Calculations on the band of the Si-O stretch of OH bonded to Si (one mode per cell) at the reacting site after the step O-H* + Hf(NEtMe)4 → O-Hf(NEtMe)3* + HNEtMe on dimerized Si(100)-(2×1) slab with one Si–OH and one Si–H bond per dimer (all Si–OH on the same side of the row) (1.2 nm² surface cell) with DFT (PBEsol) (remark: the product may have lower forms) yield a harmonic wavenumber of 851 cm-1.
With DFT (PBEsol), we obtain for the band of the skeletal bend at Mo bonded to five C and O (mixed with the skeletal bend at C bonded to Mo and O; one mode per cell) at the reacting site after the step Mo(CO)6 → Mo(CO)5* + CO on α-cristobalite SiO2(101) with 4.9 single silanols per nm² (1.6 nm² cell) (remark: such values missed their lab check in r2SCAN+rVV10; the product may have lower forms) a harmonic wavenumber of 637 cm-1.